{"compound": "monoclinic Sb4Se3Te2S", "space_group": "Cm", "method": "PBE+D3(BJ)", "energy of mixing from Sb4Se3Te3 and Sb4Se3S3 in the P-1 structure [meV/atom]": 7.139}